We ran PET-OMAD-S+D3(BJ) (machine-learned potential) on MgCd2ZnSe4 (I-4) and found that its bulk modulus is 57 GPa.

When ordered Mo0.5W0.5Te2 (P-6m2) is calculated with rVV10, the formation energy is -0.1 eV per atom.

When Zr6AlSiC4 (P-6m2) is calculated with PET-MAD-S 1.6 (machine-learned potential), the shear modulus (Hill average) is 100.0 GPa, the Young's modulus (Hill average) is 245.5 GPa, the elastic constant C11 is 290.3 GPa, the elastic constant C12 is 89.20 GPa, the elastic constant C13 is 89.00 GPa and the elastic constant C33 is 237.8 GPa.

We ran DFT-PBEsol on a sheet of Cu2SbPSe6 and found that its mean distance to the nearest neighbour is 2.400 Å, its height between the outermost atoms is 3.475 Å, its lattice constant a is 6.241 Å and its mean distance from the Cu site to its 6 nearest neighbours is 2.512 Å.

We ran WC on ZrPtGe2 (Pmn2_1) and found that its calculated band gap is 0.0 eV.

When NbV3O8 (C2/m) is calculated with DFT-PBEsol, the lattice constant a is 9.210 Å, the lattice constant b is 5.763 Å, the lattice constant c is 4.616 Å, the density is 5.065 g/cm³, the mean distance to the nearest neighbour is 1.937 Å and the β of the conventional cell is 90.25 °.

We ran DFT-HSE06 on ordered Si0.5Ge0.5 (P-3m1) (remark: doubtful: the step to a band edge, which was taken from another method's bands, may not hold here) and found that its calculated band gap is 0.8 eV. In experiments on Si0.5Ge0.5 (alloy, amorphous), the optical gap is 1.45 eV (film, hydrogenated a-Si,Ge:H, about 50 at.% Ge, glow discharge, Tauc plot).

We ran DFT-PBEsol on Ba2ZrSnO6 (P4/mmm) (-1.5% biaxial strain parallel to (100)) and found that its energy relative to the unstrained cell is 7.597 meV/atom and its mean in-plane stress, positive in tension is -5.545 GPa.

We ran DFT-PBEsol on B1 zinc(II) oxide (uniaxial [110] strain of +1%) and found that its density is 6.899 g/cm³, its mean distance to the nearest neighbour is 2.126 Å, its shortest distance from O to its first shell of neighbours is 2.126 Å, its longest distance from O to its first shell of neighbours is 2.146 Å and its mean transverse strain is -0.323 %. Experiment gives unstrained ZnO (rock salt, Fm-3m) a density of 6.91 g/cm³.

When LiAg2 (P2/m) is calculated with DFT (LDA), the shortest distance from Li to its first shell of neighbours is 2.644 Å and the longest distance from Li to its first shell of neighbours is 3.091 Å.

When ordered Al1.5Ga0.5O3 (R-3) is calculated with DFT-PBEsol (remark: doubtful: it includes the strain energy of another functional's geometry), the energy relative to the R3 order is 1.610 meV/atom.

When PdAu (Imm2) is calculated with DFT-PBE, the volume is 17 Å³ per atom.

We ran vdW-DF2 on tetragonal La2CoO4 (I4/mmm) and found that its density of states within about 0.2 eV of the Fermi level is 0.371 states/eV per atom, its spin polarisation near the Fermi level is -66.22 % and its largest spin moment on one atom is 1.491 μB. As measured, La2CoO4 (Cmce) has an ordered moment of 2.9 μB (for Co).

We ran SevenNet-l3i5+D3(BJ) (machine-learned potential) on ordered Sn0.5Ge0.25Si0.25O2 (Cmmm) and found that its bulk modulus is 216 GPa.

When ordered Mg0.75Zn0.25O (Cmmm) is calculated with DFT-PBE, the volume is 10 Å³ per atom.

When Fe2CoNi (P4/mmm) (+1% biaxial strain in the (001) plane) is calculated with MEAM (force field), the volume is 12 Å³ per atom.